HISS gives S-decorated O vacancy near the interface of amorphous SiO2 on amorphous InGaZnO4 (in the amorphous SiO2, 0.3 Å away from interface 1) (remark: one site in one model; a metastable level in HSE06; the same calculation in HSE06 missed its lab check) a transition level above valence band of amorphous InGaZnO4 (+1/0) of 1.28 eV.
r2SCAN meta-GGA gives interstitial O atom in the vicinity of the a-Al2O3/a-InGaZnO4 interface (host a-InGaZnO4, depth from interface 1: 4.4 Å, bonded neighbors: 2 O at q = +2, 2 Ga and 1 Zn at q = -2) (remark: one site in one model; a metastable level in HSE06; the glass itself may hold the carrier; includes a wider rearrangement of the stack; its depth differs with its charge; the same calculation in HSE06 missed its lab check) a transition level above valence band of amorphous InGaZnO4 (+2/+1) of 0.13 eV.
r2SCAN meta-GGA predicts that a near-interfacial V_O defect (neighbor substitution: 2 Hf → 2 Al) in the all-amorphous HfO2/InGaZnO4 heterostructure (in the amorphous HfO2, 5.7 Å away from interface 1) (remark: one site in one model; a metastable level in HSE06; the glass itself may hold the carrier; the defect moves or rebonds away from this site; includes a wider rearrangement of the stack; the same calculation in HSE06 missed its lab check) has a transition level above valence band of amorphous InGaZnO4 (+2/+1) of 1.06 eV.